Calculated properties

compound  case  functional  remark  areal density of contacts from the film's Sc to the electrode's Si [per nm²]  shortest length of contacts from the film's Sc to the electrode's Si [Å]  mean length of contacts from the film's Sc to the electrode's Si [Å]
capacitor at V = 0 (film: wurtzite Ga0.67Sc0.33N (0001), both electrodes: CoSi2 (111) with Si termination)  8 cation planes thick, ordered alloy with zigzag chains of the rarer cation, fluorite-type CoSi2 strained to fit the film, abrupt single-domain model, at the interface that the polarization points away from  r²SCAN+rVV10  not checked against measurements  5.9  2.74  2.94